{"compound": "rutile TiO2", "space_group": "P42/mnm", "system": "F on O's site next to F on O's site, charge 0, spin 1, about C2 symmetry, nucleus: Ti with 6 O at 1.91 to 2.00 Å, 3.56 Å from the atom with the most spin, mean of 2 alike", "method": "r2SCAN on HSE06 geometries", "remark": "not checked against measurements", "quadrupole coupling eQVzz/h of ⁴⁷Ti [MHz]": -14.0}
{"compound": "wurtzite AlN", "space_group": "#186", "system": "(Si(Al)–Ti(Al)) defect complex, charge +1, spin 1/2, about C1 symmetry, nucleus: Ti with 4 N at 1.95 to 2.06 Å, part of the defect and with the most spin", "method": "DD-PBE0 on HSE06 geometries", "remark": "not checked against measurements", "quadrupole coupling eQVzz/h of ⁴⁷Ti [MHz]": 35.0}